Relaxed structures from a DFT study of O on C's site next to interstitial H in SiC (P63mc)

They can include metastable forms and reference structures, such as a clean host or a free molecule. Learned potentials proposed many of the starting structures, and made any amorphous part.

A periodic cell (C79HOSi80, charge -1), relaxed in HSE06:
161
Lattice="-6.1558 10.6622 0 7.6948 -2.6655 -10.0772 -12.3116 -5.3311 0" pbc="T T T"
Si 0 -5.334 -10.075
Si -7.673 -2.676 -10.055
Si 1.542 -2.664 -10.073
Si 4.623 -2.658 -10.075
Si -6.144 -0.015 -10.064
Si -3.094 -0.031 -10.072
Si -0.009 -0.005 -10.074
Si -4.618 2.656 -10.073
Si -1.544 2.655 -10.072
Si 1.544 2.663 -10.075
Si -3.077 5.33 -10.074
Si 0 5.329 -10.076
Si 3.079 5.327 -10.075
O -4.078 -2.856 -8.745
C -3.042 -5.393 -8.23
C -6.167 -5.262 -8.212
C -7.695 -2.66 -8.18
C -1.531 -2.698 -8.182
C 1.544 -2.668 -8.186
C 4.619 -2.65 -8.189
C -3.163 -0.102 -8.172
C -9.255 0.007 -8.189
C -6.198 0.018 -8.186
C -0.025 -0.015 -8.186
C 3.067 0.005 -8.19
C -1.563 2.635 -8.186
C -10.784 2.683 -8.19
C -7.696 2.656 -8.192
C -4.624 2.651 -8.186
C 1.528 2.66 -8.189
C -6.146 5.321 -8.187
C -3.078 5.329 -8.186
C -0.013 5.325 -8.189
Si -4.63 -6.165 -7.575
Si -3.116 -3.643 -7.594
Si 0.001 -3.558 -7.558
Si -7.716 -0.891 -7.563
Si -1.576 -0.929 -7.556
Si 1.53 -0.889 -7.56
Si 4.631 -0.851 -7.573
Si -3.113 1.712 -7.562
Si -9.247 1.788 -7.567
Si -6.168 1.77 -7.557
Si -0.012 1.763 -7.564
Si 3.09 1.783 -7.563
Si -7.686 4.424 -7.569
Si -4.614 4.433 -7.558
Si -1.551 4.426 -7.563
Si 1.528 4.44 -7.566
Si -3.072 7.114 -7.56
Si -0.003 7.116 -7.568
Si -6.046 -3.416 -7.43
Si -4.8 -1.006 -7.445
H -4.61 -4.078 -7.078
C -7.694 -6.214 -5.67
C -9.238 -3.551 -5.667
C -3.062 -3.507 -5.663
C -10.775 -0.887 -5.673
C -7.697 -0.883 -5.665
C -1.546 -0.881 -5.656
C 1.537 -0.887 -5.664
C -12.312 1.784 -5.674
C -9.24 1.789 -5.672
C -6.169 1.786 -5.659
C -3.088 1.772 -5.669
C -0.005 1.777 -5.671
C -4.617 4.442 -5.661
C -1.542 4.441 -5.671
C -10.779 4.472 -5.677
C -7.699 4.453 -5.668
C -6.15 7.111 -5.659
C -3.075 7.11 -5.664
C -6.197 -3.537 -5.558
C -4.631 -0.848 -5.572
Si -9.231 0.006 -5.061
Si -10.776 2.693 -5.066
Si -1.55 2.66 -5.059
Si 1.539 2.663 -5.058
Si -0.001 5.335 -5.059
Si -9.239 5.361 -5.053
Si -6.166 -5.317 -5.025
Si -7.716 -2.653 -5.011
Si -1.532 -2.652 -5.032
Si -4.628 -2.646 -5.007
Si -6.171 0.017 -5.011
Si -3.083 0.009 -5.018
Si -0.005 0.001 -5.045
Si 3.08 0.003 -5.047
Si -7.704 2.678 -5.041
Si -4.624 2.663 -5.042
Si -6.158 5.335 -5.04
Si -3.077 5.333 -5.044
Si -4.615 7.998 -5.04
Si -1.537 8.003 -5.048
C -9.227 -5.336 -3.156
C -10.763 -2.675 -3.176
C -12.303 -0.003 -3.171
C -9.221 -0.001 -3.181
C 0.001 0 -3.155
C -13.846 2.662 -3.153
C -10.773 2.687 -3.184
C -4.62 2.666 -3.151
C -1.55 2.659 -3.177
C -9.234 5.341 -3.153
C -3.073 5.333 -3.152
C -7.706 -2.657 -3.127
C -4.612 -2.662 -3.118
C -6.165 0.007 -3.128
C -3.071 0.004 -3.131
C -7.701 2.671 -3.149
C -12.312 5.326 -3.134
C -6.154 5.332 -3.148
C -7.688 8.002 -3.139
C -4.613 7.997 -3.149
Si -12.311 -1.806 -2.576
Si -10.742 0.91 -2.59
Si -10.768 -4.451 -2.532
Si -7.694 -4.441 -2.514
Si -9.239 -1.77 -2.522
Si -6.159 -1.774 -2.506
Si -3.074 -1.774 -2.505
Si -13.842 0.885 -2.526
Si -7.698 0.893 -2.514
Si -4.616 0.89 -2.512
Si -1.536 0.89 -2.516
Si -15.385 3.55 -2.519
Si -12.31 3.552 -2.517
Si -9.24 3.561 -2.522
Si -6.159 3.555 -2.518
Si -3.079 3.554 -2.525
Si -10.773 6.221 -2.509
Si -7.694 6.223 -2.517
Si -4.612 6.219 -2.515
Si -6.152 8.887 -2.515
C -12.302 -1.829 -0.712
C -10.712 0.912 -0.74
C -10.763 -4.463 -0.642
C -9.233 -1.778 -0.632
C -6.155 -1.777 -0.615
C -13.803 0.861 -0.61
C -7.689 0.886 -0.623
C -4.614 0.891 -0.62
C -1.534 0.895 -0.625
C -15.38 3.537 -0.625
C -12.312 3.544 -0.623
C -9.247 3.547 -0.618
C -6.161 3.551 -0.623
C -3.079 3.556 -0.635
C -13.849 6.214 -0.621
C -10.773 6.215 -0.615
C -7.696 6.215 -0.62
C -4.602 6.215 -0.621
C -9.231 8.888 -0.613
C -6.154 8.884 -0.622
Si -12.198 -0.049 -0.229
Si -12.311 -5.327 0.001
Si -10.762 -2.688 -0.026
Si -13.85 -2.65 -0.004
Si -9.228 -0.003 0.001
Si -4.616 2.669 0.001
Si -15.385 5.317 -0.001

A periodic cell (C79HOSi80, net moment 1 μB), relaxed in HSE06:
161
Lattice="-6.1558 10.6622 0 7.6948 -2.6655 -10.0772 -12.3116 -5.3311 0" pbc="T T T"
Si -6.158 -0.013 -10.063
Si -4.603 2.651 -10.06
Si 4.617 2.665 -10.076
Si -3.074 5.328 -10.074
O -2.582 -0.365 -8.625
C -6.145 -5.317 -8.189
C -3.08 -5.316 -8.19
C -7.701 -2.665 -8.186
C -1.497 -2.726 -8.2
C 1.553 -2.67 -8.188
C 4.623 -2.657 -8.188
C -4.601 -2.609 -8.181
C -9.273 0.006 -8.192
C -6.261 0.005 -8.187
C 0.064 0 -8.199
C 3.099 0.001 -8.19
C -10.776 2.678 -8.191
C -7.71 2.676 -8.189
C -4.659 2.704 -8.185
C -1.525 2.679 -8.192
C 1.535 2.668 -8.19
C -6.153 5.327 -8.191
C -3.079 5.334 -8.187
C -0.008 5.347 -8.191
Si -4.613 -6.21 -7.56
Si 0.024 -3.58 -7.56
Si -6.152 -3.541 -7.554
Si -3.07 -3.537 -7.555
Si -1.411 -0.964 -7.639
Si -7.757 -0.89 -7.557
Si 1.576 -0.893 -7.559
Si 4.631 -0.882 -7.556
Si -9.246 1.782 -7.561
Si -6.179 1.784 -7.554
Si 0 1.776 -7.559
Si 3.075 1.775 -7.558
Si -1.541 4.448 -7.559
Si 1.515 4.447 -7.562
Si -7.697 4.452 -7.56
Si -4.625 4.455 -7.552
Si -3.067 7.109 -7.557
Si 0.002 7.117 -7.56
H -3.966 0.415 -7.5
Si -3.108 1.949 -7.478
Si -4.801 -0.873 -7.441
C -7.695 -6.221 -5.659
C -9.239 -3.557 -5.663
C -6.161 -3.563 -5.657
C -3.087 -3.549 -5.664
C -10.782 -0.889 -5.667
C -7.713 -0.893 -5.663
C -1.569 -0.875 -5.742
C 1.537 -0.889 -5.666
C -12.311 1.78 -5.664
C -9.236 1.776 -5.666
C -6.154 1.772 -5.659
C -0.007 1.782 -5.667
C -10.772 4.444 -5.664
C -7.696 4.445 -5.665
C -1.542 4.446 -5.666
C -4.624 4.451 -5.658
C -6.156 7.112 -5.665
C -3.075 7.11 -5.659
C -4.667 -0.92 -5.584
C -3.081 1.808 -5.613
Si -1.549 -2.657 -5.061
Si -3.099 0.004 -5.055
Si -0.014 0.005 -5.064
Si -6.157 -5.34 -5.032
Si -7.7 -2.67 -5.038
Si -4.631 -2.687 -5.006
Si -9.242 -0.004 -5.046
Si -6.186 -0.002 -5.01
Si 3.075 -0.001 -5.038
Si -13.847 2.666 -5.034
Si -10.773 2.666 -5.043
Si -7.693 2.665 -5.047
Si -4.625 2.681 -5.021
Si -1.537 2.679 -5.021
Si 1.533 2.666 -5.043
Si -9.234 5.336 -5.046
Si -6.16 5.337 -5.036
Si -3.08 5.331 -5.038
Si -0.008 5.331 -5.047
Si -4.616 7.997 -5.039
C -9.234 -5.334 -3.15
C -10.774 -2.668 -3.154
C -7.691 -2.676 -3.151
C -12.319 -0.005 -3.164
C -9.227 -0.012 -3.164
C -3.078 -0.003 -3.16
C -0.008 -0.003 -3.169
C -10.763 2.658 -3.151
C -7.685 2.662 -3.161
C -9.231 5.338 -3.161
C -7.695 8.006 -3.166
C -4.615 7.998 -3.15
C -4.617 -2.681 -3.128
C -6.165 -0.001 -3.132
C -13.843 2.665 -3.138
C -4.62 2.668 -3.138
C -1.533 2.669 -3.138
C -12.307 5.316 -3.135
C -6.157 5.335 -3.149
C -3.078 5.332 -3.148
Si -10.77 0.862 -2.556
Si -7.692 -4.452 -2.515
Si -10.777 -4.445 -2.528
Si -12.308 -1.775 -2.515
Si -9.23 -1.789 -2.527
Si -6.157 -1.784 -2.512
Si -3.078 -1.777 -2.52
Si -13.85 0.886 -2.518
Si -7.699 0.888 -2.517
Si -4.618 0.888 -2.519
Si -1.541 0.888 -2.523
Si -12.298 3.539 -2.498
Si -15.388 3.553 -2.516
Si -9.213 3.562 -2.549
Si -6.153 3.558 -2.518
Si -3.076 3.555 -2.516
Si -10.77 6.209 -2.505
Si -7.694 6.227 -2.525
Si -4.616 6.221 -2.518
Si -6.157 8.888 -2.527
C -10.758 0.837 -0.688
C -9.189 3.566 -0.672
C -10.774 -4.444 -0.63
C -12.306 -1.77 -0.617
C -9.222 -1.8 -0.636
C -6.153 -1.784 -0.621
C -13.849 0.885 -0.623
C -7.69 0.885 -0.623
C -4.612 0.887 -0.625
C -1.537 0.891 -0.627
C -12.264 3.514 -0.563
C -15.383 3.553 -0.623
C -6.139 3.559 -0.628
C -3.071 3.556 -0.623
C -13.84 6.201 -0.623
C -10.768 6.21 -0.614
C -7.693 6.226 -0.627
C -4.615 6.222 -0.623
C -9.232 8.886 -0.626
C -6.156 8.889 -0.632
Si -10.665 2.599 -0.122
Si -13.844 -2.662 -0.002
Si -10.769 -2.666 -0.003
Si -7.686 -2.681 0
Si -12.303 0.014 -0.005
Si -9.22 -0.031 -0.016
Si -6.149 -0.006 0
Si -3.074 0.001 0
Si 0 0.002 -0.003
Si -7.666 2.668 -0.014
Si -4.605 2.666 -0.002
Si -15.389 5.33 -0.001
Si -9.228 5.326 -0.002
Si -6.155 5.335 -0.002
Si -7.695 8.002 -0.001
Si -4.621 8 -0.003

A periodic cell (C79HOSi80, charge +1), relaxed in HSE06:
161
Lattice="-6.1558 10.6622 0 7.6948 -2.6655 -10.0772 -12.3116 -5.3311 0" pbc="T T T"
Si -6.155 0 -10.076
Si 0.013 -0.002 -10.063
Si -7.7 2.665 -10.074
Si -4.621 2.667 -10.073
Si -1.536 2.667 -10.068
Si 1.523 7.994 -10.066
C -6.152 -5.328 -8.191
C -3.082 -5.329 -8.196
C -7.698 -2.663 -8.191
C -4.621 -2.665 -8.191
C -1.541 -2.665 -8.193
C 1.533 -2.669 -8.19
C 4.599 -2.674 -8.197
C -9.241 0.007 -8.184
C -6.164 -0.001 -8.187
C -3.082 -0.008 -8.189
C 0.006 -0.007 -8.18
C 3.081 -0.007 -8.191
C -1.548 2.649 -8.186
C -7.717 2.664 -8.18
C -4.628 2.662 -8.185
C 1.538 2.655 -8.191
C -6.161 5.33 -8.19
C -3.086 5.324 -8.189
C -0.012 5.285 -8.222
C -10.823 2.65 -8.131
Si -0.067 7.035 -7.659
Si -0.006 -3.555 -7.559
Si -6.159 -3.547 -7.559
Si -3.078 -3.546 -7.56
Si -7.702 -0.886 -7.557
Si -4.623 -0.89 -7.558
Si -1.539 -0.89 -7.557
Si 1.542 -0.895 -7.556
Si 4.623 -0.889 -7.576
Si -6.171 1.775 -7.557
Si -3.091 1.764 -7.559
Si -0.003 1.768 -7.557
Si 3.08 1.772 -7.563
Si -7.7 4.447 -7.559
Si -4.628 4.437 -7.559
Si -1.563 4.41 -7.57
Si 1.54 4.428 -7.581
Si -3.098 7.098 -7.561
Si -4.615 -6.203 -7.548
Si -9.259 1.781 -7.541
O -0.407 6.722 -5.961
C -7.666 -6.241 -5.683
C -9.232 -3.557 -5.667
C -6.164 -3.539 -5.664
C -3.06 -3.507 -5.664
C -10.796 -0.875 -5.683
C -7.72 -0.873 -5.662
C -4.631 -0.886 -5.663
C -1.534 -0.876 -5.663
C 1.547 -0.893 -5.661
C -6.179 1.779 -5.661
C -3.102 1.756 -5.665
C -0.003 1.772 -5.663
C -4.626 4.437 -5.665
C -1.587 4.373 -5.671
C -7.69 4.457 -5.661
C -10.707 4.563 -5.663
C -6.155 7.112 -5.663
C -3.084 7.1 -5.661
C -9.296 1.806 -5.638
Si -0.068 5.212 -5.087
Si -6.141 -5.307 -5.038
Si -7.702 -2.654 -5.039
Si -4.619 -2.656 -5.039
Si -1.526 -2.642 -5.037
Si -9.259 0.015 -5.029
Si -6.169 0.003 -5.037
Si -3.087 -0.01 -5.039
Si 0.006 0 -5.039
Si 3.083 -0.007 -5.042
Si -1.565 2.619 -5.038
Si -7.698 2.685 -5.025
Si -4.629 2.66 -5.039
Si 1.534 2.656 -5.043
Si -6.151 5.336 -5.037
Si -3.096 5.314 -5.038
Si -9.186 5.404 -5.032
Si -4.622 7.996 -5.035
Si -1.565 7.997 -5.044
H -12.101 2.842 -4.887
Si -10.618 2.899 -4.875
C -9.227 -5.333 -3.153
C -10.77 -2.662 -3.156
C -7.695 -2.664 -3.151
C -4.616 -2.664 -3.151
C -12.31 0.041 -3.213
C -6.158 0.001 -3.15
C -13.826 2.65 -3.168
C -4.613 2.664 -3.152
C -1.538 2.663 -3.152
C -12.304 5.331 -3.151
C -3.078 5.327 -3.152
C -9.234 0.004 -3.15
C -3.077 0 -3.149
C 0.005 0.002 -3.149
C -7.681 2.675 -3.139
C -9.214 5.348 -3.14
C -6.148 5.334 -3.149
C -7.685 8.006 -3.147
C -4.611 7.997 -3.148
C -10.696 2.708 -3.043
Si -10.773 -4.443 -2.516
Si -7.691 -4.441 -2.518
Si -12.309 -1.77 -2.541
Si -9.231 -1.775 -2.519
Si -6.156 -1.776 -2.52
Si -3.077 -1.777 -2.523
Si -13.856 0.885 -2.524
Si -10.755 0.905 -2.521
Si -7.69 0.894 -2.516
Si -4.618 0.887 -2.522
Si -1.536 0.886 -2.518
Si -3.077 3.55 -2.52
Si -15.384 3.553 -2.525
Si -12.292 3.563 -2.502
Si -9.177 3.586 -2.456
Si -6.141 3.557 -2.516
Si -10.764 6.225 -2.515
Si -7.681 6.23 -2.517
Si -4.614 6.221 -2.517
Si -6.149 8.892 -2.516
C -10.783 -4.445 -0.612
C -12.311 -1.766 -0.643
C -9.234 -1.776 -0.628
C -6.158 -1.778 -0.625
C -13.848 0.889 -0.632
C -10.776 0.888 -0.63
C -7.696 0.891 -0.623
C -4.621 0.887 -0.627
C -1.543 0.889 -0.621
C -15.385 3.553 -0.629
C -12.314 3.557 -0.616
C -9.213 3.562 -0.585
C -6.149 3.552 -0.622
C -3.077 3.554 -0.625
C -13.855 6.219 -0.622
C -10.772 6.216 -0.62
C -7.69 6.211 -0.629
C -4.615 6.222 -0.622
C -9.235 8.88 -0.629
C -6.156 8.887 -0.619
Si -10.773 -2.659 -0.007
Si -7.697 -2.665 -0.002
Si -12.312 0.004 -0.002
Si -9.235 0.001 -0.003
Si -6.16 -0.002 -0.003
Si -3.087 -0.003 -0.019
Si -16.926 2.668 -0.001
Si -10.768 2.667 0.001
Si -4.614 2.663 -0.003
Si -1.536 2.671 -0.008
Si -6.152 5.326 -0.003
Si -3.077 5.332 -0.003
Si -10.777 7.993 -0.004
Si -7.696 7.979 -0.029

A periodic cell (C79HOSi80, charge +2, net moment 1 μB), relaxed in HSE06:
161
Lattice="-6.1558 10.6622 0 7.6948 -2.6655 -10.0772 -12.3116 -5.3311 0" pbc="T T T"
Si -3.078 -5.316 -10.066
Si -7.693 -2.662 -10.075
Si 1.542 -2.659 -10.076
Si 4.616 -2.656 -10.073
Si 3.082 0.005 -10.072
Si -7.697 2.669 -10.075
Si -4.627 2.67 -10.063
Si -1.537 2.674 -10.074
Si 1.552 2.669 -10.063
Si -3.077 5.346 -10.063
Si 0.002 5.345 -10.064
C -6.159 -5.326 -8.187
C -7.691 -2.662 -8.184
C -4.615 -2.652 -8.168
C -1.541 -2.651 -8.168
C 1.535 -2.66 -8.186
C 4.614 -2.661 -8.184
C -9.234 0.002 -8.191
C -6.159 0.007 -8.189
C -3.075 0.015 -8.193
C 0 0.013 -8.194
C 3.078 0.005 -8.184
C -10.774 2.668 -8.187
C -7.696 2.671 -8.186
C -4.618 2.674 -8.181
C -1.537 2.672 -8.191
C 1.545 2.671 -8.181
C -6.152 5.339 -8.19
C -3.078 5.339 -8.182
C 0.001 5.336 -8.184
C -3.078 -5.301 -8.129
Si -4.632 -6.221 -7.57
Si -6.16 -3.554 -7.565
Si 0.004 -3.551 -7.566
Si -3.078 -3.511 -7.608
Si -7.696 -0.885 -7.558
Si -4.618 -0.861 -7.567
Si -1.535 -0.858 -7.565
Si 1.538 -0.88 -7.56
Si 4.612 -0.886 -7.554
Si -9.235 1.773 -7.563
Si -6.154 1.781 -7.559
Si -3.076 1.792 -7.556
Si 0.004 1.788 -7.556
Si 3.081 1.78 -7.553
Si -7.681 4.444 -7.57
Si -1.538 4.449 -7.554
Si 1.541 4.447 -7.553
Si -4.614 4.45 -7.553
Si -3.08 7.115 -7.554
Si -0.007 7.108 -7.556
O -3.075 -3.265 -5.756
C -7.697 -6.215 -5.656
C -9.22 -3.553 -5.658
C -6.112 -3.558 -5.667
C -10.773 -0.889 -5.658
C -7.687 -0.891 -5.661
C -4.608 -0.869 -5.667
C -1.538 -0.858 -5.666
C 1.533 -0.883 -5.663
C -12.34 1.753 -5.664
C -9.234 1.761 -5.666
C -6.134 1.761 -5.666
C -3.074 1.79 -5.662
C 0.006 1.788 -5.662
C -10.839 4.399 -5.68
C -7.631 4.404 -5.68
C -1.545 4.441 -5.661
C -4.619 4.453 -5.657
C -6.199 7.109 -5.669
C -3.095 7.113 -5.66
Si -9.237 -5.328 -5.034
Si -6.17 -5.331 -5.025
Si -10.765 -2.661 -5.034
Si -7.689 -2.661 -5.034
Si -4.658 -2.595 -5.044
Si -1.493 -2.587 -5.044
Si -9.234 -0.014 -5.035
Si -6.157 0.003 -5.035
Si -3.076 0.03 -5.03
Si 0.013 0.025 -5.033
Si -10.807 2.597 -5.032
Si -7.667 2.603 -5.032
Si -4.611 2.673 -5.035
Si -1.535 2.673 -5.033
Si -6.144 5.337 -5.025
Si -3.076 5.335 -5.034
Si -0.009 5.316 -5.035
Si -4.624 8.008 -5.035
Si -1.551 7.996 -5.033
Si -9.236 4.63 -4.905
H -9.231 6.128 -3.978
C -4.596 -2.668 -3.177
C -7.715 7.997 -3.177
C -4.624 8 -3.151
C -9.239 -5.327 -3.144
C -10.77 -2.661 -3.143
C -7.69 -2.664 -3.147
C -12.314 -0.001 -3.144
C -9.232 0.002 -3.144
C -6.151 0.004 -3.149
C -3.077 0.009 -3.147
C 0 0.011 -3.146
C -13.858 2.668 -3.146
C -10.795 2.658 -3.144
C -7.672 2.658 -3.144
C -4.612 2.672 -3.148
C -1.536 2.671 -3.145
C -12.315 5.333 -3.142
C -6.153 5.335 -3.143
C -3.076 5.335 -3.147
C -9.234 5.42 -3.091
Si -9.234 3.495 -2.552
Si -10.772 -4.432 -2.507
Si -7.708 -4.439 -2.511
Si -12.31 -1.775 -2.512
Si -9.235 -1.775 -2.513
Si -6.161 -1.765 -2.523
Si -3.077 -1.756 -2.508
Si -13.85 0.891 -2.514
Si -10.778 0.876 -2.508
Si -7.692 0.879 -2.506
Si -4.615 0.899 -2.512
Si -1.538 0.9 -2.512
Si -15.394 3.559 -2.515
Si -12.328 3.551 -2.507
Si -6.141 3.554 -2.506
Si -3.073 3.56 -2.514
Si -4.604 6.225 -2.512
Si -10.841 6.252 -2.463
Si -7.626 6.254 -2.463
Si -6.148 8.902 -2.523
C -9.233 3.572 -0.654
C -10.774 -4.429 -0.605
C -12.31 -1.77 -0.612
C -9.232 -1.77 -0.613
C -6.15 -1.773 -0.63
C -13.849 0.894 -0.616
C -10.771 0.895 -0.616
C -7.696 0.894 -0.614
C -4.617 0.895 -0.621
C -1.54 0.894 -0.62
C -15.394 3.56 -0.623
C -12.316 3.563 -0.619
C -6.152 3.562 -0.619
C -3.077 3.56 -0.621
C -13.853 6.225 -0.62
C -10.78 6.232 -0.604
C -7.686 6.232 -0.605
C -4.614 6.224 -0.621
C -9.234 8.89 -0.622
C -6.161 8.89 -0.631
Si -7.691 -2.661 -0.003
Si -12.312 0.008 -0.003
Si -9.234 0.007 -0.001
Si -0.004 0.005 0.001
Si -13.856 2.671 0
Si -10.775 2.678 -0.008
Si -7.691 2.677 -0.006
Si -1.542 2.67 -0.001
Si -4.618 8 -0.001

A periodic cell (C79HOSi80, charge +3), relaxed in HSE06:
161
Lattice="-6.1558 10.6622 0 7.6948 -2.6655 -10.0772 -12.3116 -5.3311 0" pbc="T T T"
Si 0.005 0.001 -10.074
Si -4.618 2.669 -10.074
Si -1.537 2.665 -10.071
Si 1.54 2.663 -10.073
Si -3.078 5.332 -10.073
Si -0.002 5.33 -10.074
C -6.15 -5.326 -8.163
C -3.071 -5.315 -8.191
C -7.691 -2.663 -8.168
C -4.619 -2.652 -8.183
C 1.543 -2.664 -8.189
C 4.62 -2.663 -8.188
C -1.515 -2.649 -8.208
C -9.234 0.002 -8.188
C -6.159 0.008 -8.191
C -3.081 0.002 -8.187
C 0.003 0.002 -8.186
C 3.079 0 -8.186
C -10.77 2.667 -8.188
C -7.696 2.672 -8.188
C -4.616 2.668 -8.189
C -1.538 2.667 -8.187
C 1.543 2.666 -8.184
C -6.154 5.331 -8.189
C -3.076 5.333 -8.189
C 0.001 5.333 -8.188
Si -6.156 -3.548 -7.709
Si -3.042 -3.517 -7.68
Si -4.602 -6.231 -7.577
Si 0.015 -3.559 -7.57
Si -7.696 -0.87 -7.568
Si -4.622 -0.861 -7.57
Si -1.535 -0.876 -7.568
Si 1.537 -0.891 -7.558
Si 4.606 -0.894 -7.567
Si -9.23 1.778 -7.563
Si -6.155 1.789 -7.561
Si -3.076 1.783 -7.559
Si 0 1.778 -7.559
Si 3.068 1.77 -7.566
Si -7.685 4.445 -7.564
Si -4.611 4.444 -7.558
Si -1.538 4.443 -7.557
Si 1.536 4.444 -7.559
Si -3.076 7.107 -7.56
Si -0.001 7.106 -7.56
H -3.839 -4.344 -6.125
C -7.687 -6.198 -5.667
C -9.213 -3.563 -5.667
C -3.177 -3.567 -5.69
C -10.773 -0.892 -5.663
C -7.682 -0.895 -5.668
C -4.644 -0.886 -5.669
C -1.558 -0.916 -5.67
C 1.539 -0.892 -5.663
C -12.313 1.777 -5.663
C -9.23 1.778 -5.665
C -6.154 1.78 -5.664
C -3.079 1.769 -5.664
C 0 1.765 -5.664
C -7.682 4.438 -5.66
C -4.611 4.441 -5.664
C -1.539 4.439 -5.663
C -10.76 4.462 -5.656
C -6.163 7.094 -5.673
C -3.079 7.112 -5.665
O -6.132 -3.527 -5.638
Si -6.158 -5.454 -4.985
Si -1.49 -2.668 -5.034
Si -7.801 -2.602 -4.997
Si -4.607 -2.573 -4.981
Si -9.25 0.003 -5.034
Si -6.165 0.025 -5.025
Si -3.074 0.006 -5.031
Si -0.002 -0.008 -5.036
Si 3.066 -0.007 -5.026
Si -10.776 2.634 -5.03
Si -7.687 2.652 -5.03
Si -4.611 2.667 -5.035
Si -1.539 2.663 -5.038
Si 1.525 2.667 -5.035
Si -6.136 5.322 -5.029
Si -3.074 5.329 -5.037
Si -0.005 5.324 -5.038
Si -4.614 7.996 -5.035
Si -1.541 7.982 -5.033
Si -9.182 5.213 -4.934
C -10.774 -2.67 -3.152
C -7.683 -2.674 -3.161
C -4.642 -2.672 -3.153
C -9.233 0 -3.15
C -3.082 -0.003 -3.15
C -0.007 -0.006 -3.151
C -13.853 2.668 -3.151
C -12.312 5.346 -3.155
C -7.714 7.979 -3.167
C -4.623 7.992 -3.15
C -9.238 -5.334 -3.149
C -12.313 -0.001 -3.15
C -6.157 0.003 -3.148
C -10.773 2.666 -3.148
C -7.694 2.665 -3.147
C -4.616 2.665 -3.148
C -1.541 2.662 -3.149
C -9.23 5.324 -3.109
C -6.153 5.328 -3.145
C -3.078 5.331 -3.149
Si -10.781 -4.447 -2.519
Si -7.712 -4.449 -2.51
Si -12.317 -1.779 -2.525
Si -9.248 -1.773 -2.519
Si -6.166 -1.758 -2.502
Si -3.075 -1.769 -2.514
Si -13.854 0.886 -2.524
Si -10.778 0.883 -2.52
Si -7.694 0.892 -2.515
Si -4.616 0.895 -2.513
Si -1.54 0.89 -2.518
Si -15.397 3.55 -2.516
Si -12.316 3.537 -2.511
Si -9.23 3.531 -2.492
Si -6.151 3.551 -2.512
Si -3.078 3.554 -2.521
Si -10.772 6.215 -2.498
Si -7.678 6.213 -2.498
Si -4.613 6.216 -2.515
Si -6.157 8.882 -2.521
C -10.775 -4.444 -0.626
C -12.311 -1.776 -0.624
C -9.229 -1.779 -0.631
C -6.157 -1.777 -0.623
C -13.854 0.894 -0.626
C -10.772 0.891 -0.623
C -7.689 0.892 -0.627
C -4.616 0.889 -0.623
C -1.54 0.889 -0.618
C -15.394 3.556 -0.624
C -12.312 3.559 -0.626
C -9.233 3.551 -0.612
C -6.155 3.554 -0.62
C -3.077 3.555 -0.62
C -13.851 6.22 -0.627
C -10.774 6.221 -0.623
C -7.692 6.219 -0.616
C -4.616 6.22 -0.617
C -9.237 8.882 -0.629
C -6.162 8.882 -0.628
Si -10.77 -2.67 -0.019
Si -7.692 -2.668 -0.001
Si -12.316 0.007 -0.038
Si -9.222 0.005 -0.026
Si -6.153 0.003 0
Si -3.081 0 -0.002
Si -0.001 -0.003 -0.006
Si -13.856 2.674 -0.007
Si -10.774 2.669 0
Si -4.619 2.664 -0.003
Si -1.539 2.665 -0.021
Si -15.392 5.331 -0.002
Si -3.079 5.333 -0.021
Si -4.62 7.998 -0.003
